Crystal & Symmetry & experiment & Method & Remark & Result \\
\hline
NaSbF$_6$ & Fm$\bar{3}$m & - & r2SCAN & - & compression modulus 25 GPa \\
AlB2-type MnB$_2$ & - & ordered moment = 2.6 μB (for Mn, 77 K), saturation moment per atom = 0.0833 μB (AlB2 type, bulk magnetic measurements) & PBE & - & site magnetic moment (max.) 2.22 μB; μ$_{0M}$ 0.00 T; Fermi-level spin polarization magnitude 0.0 %; energy by which FM order is favored over the best competing order -64 meV per magnetic atom \\
Tm2Lu4S9 & P1 & - & r2SCAN & - & mean atomic volume 24.1 Å^3/atom \\
KFeSi$_2$O$_6$ & C2 & - & r2SCAN+U & - & magnetization M 0.00 μB/atom \\
Sc$_5$As$_3$P & P4/nmm & - & r2SCAN & the magnetic order is undecided & site magnetic moment (max.) 0.33 μB; μ$_{0M}$ 0.03 T; Fermi-level spin polarization magnitude 10 %; energy by which FM order is favored over the best competing order 0.0 meV per magnetic atom \\
K$_2$CrS$_2$ & Ibam & - & r2SCAN+rVV10 & - & formation energy with respect to competing phases 49 meV atom⁻¹ \\
FePS & P21/c & - & Slack's formula on r2SCAN's elastic constants & - & κ$_L$ (Slack, 300 K) 65.8 W/(m K) \\
VMoBC & Cmcm & - & PBE & - & mean atomic volume 9.9 Å^3/atom \\
Pt$_3$BrCl$_5$ & C2 & - & rev-vdW-DF2 & - & mean atomic volume 23.7 Å^3/atom \\
CoMnS$_2$ & P3m1 & - & r2SCAN & - & D$_{calc}$ 3.76 g/cm^3; formation energy with respect to competing phases 27 meV atom⁻¹; cohesive energy E$_c$ 4.25 eV per atom \\
GdCo$_2$Ni$_4$Si$_4$ & C2/m & - & r2SCAN & - & compression modulus 172 GPa \\
Hg$_7$O$_6$Cl$_2$ & P$\bar{1}$ & - & r2SCAN & - & formation enthalpy -0.46 eV per atom \\
manganese tungstate & I41md & MnWO4 (wolframite, P2/c): density = 7.228 g/cm³ (298 K, X-ray diffraction) & r2SCAN+U & - & D$_{calc}$ 7.17 g/cm^3 \\
Ba$_3$Pb$_4$Te$_7$ & R3 & - & r2SCAN & - & ion-clamped dielectric constant (r²SCAN) 10.58 \\
Li$_2$Tl & R$\bar{3}$m & - & r2SCAN & - & magnetization M 0.00 μB/atom \\
NaScCoH5 & P4/nmm & - & r2SCAN & - & mean atomic volume 9.3 Å^3/atom \\